| crystal | space group | system | method | remark | result |
|---|---|---|---|---|---|
| orthorhombic HgTe$_{4}$Zn$_{3}$ | Pmn2$_{1}$ | - | r²SCAN+rVV10 | - | net magnetic moment 0.0 μB per atom |
| (1 1 1) tetragonal FN$_{4}$SiY$_{3}$ surface | I4/mcm | - | r2SCAN | - | surface energy 1.5 J/m² |
| Ba4Hf2C2O7 | P4/nmm | - | r2SCAN | - | shear modulus 39 GPa; Young's modulus 101 GPa |
| orthorhombic CuK$_{2}$Se$_{4}$V | Fddd | - | r²SCAN+rVV10 | - | shear modulus 11 GPa; Young's modulus 30 GPa |
| tetragonal Al$_{3}$CoNb$_{2}$ | P4/mmm | - | r2SCAN | the magnetic order is undecided | net magnetic moment 0.0 μB per atom |
| (1 0 1) monoclinic AgCaIO$_{6}$Sr surface | P2$_{1}$ | - | r2SCAN | - | surface energy 0.8 J/m² |
| tetragonal AlMgPt$_{2}$ | P4/mmm | - | r2SCAN | - | bulk modulus 175 GPa |
| (2 0 $\bar{1}$) monoclinic Bi$_{2}$Pd$_{5}$ surface | C2/m | - | RPA, on RPBE's structures | - | adsorption energy of CO in the RPA -0.87 eV |
| orthorhombic AcAl$_{2}$N$_{3}$ | Cmc2$_{1}$ | - | r2SCAN | - | bulk modulus 147 GPa |
| orthorhombic H$_{8}$La$_{3}$Na$_{11}$O$_{6}$ | Cmmm | - | HSE06 | - | net magnetic moment 0.0 μB per atom |
| tetragonal BNiPr | P4/nmm | - | MS2 | - | volume 17 Å³ per atom |
| CuNiPtTe3 | C2/m | (10-1) surface, no spin | r²SCAN+rVV10 | - | surface energy 0.4 J/m² |
| monoclinic Ca$_{2}$In$_{2}$O$_{5}$ | Cc | - | r2SCAN | - | net magnetic moment 0.0 μB per atom |
| orthorhombic O$_{7}$Pu$_{2}$Sr$_{3}$ | Cmc2$_{1}$ | - | r²SCAN+rVV10 | - | volume 16 Å³ per atom |
| α-bismuth triborate | C2 | - | HSE06+D3 | - | net magnetic moment 0.0 μB per atom |
| orthorhombic Cu$_{2}$NaO$_{12}$Ta$_{4}$ | Pmmn | neutral O vacancy | r2SCAN | - | change of the net moment by a vacancy -2 μB |